Simulation summary

Calculations on Na2Be3S4 (space group P-6m2) (+2.4% biaxial strain in the (0001) plane, other dimensions held) with PBE yield a calculated bandgap energy of 2.52 eV.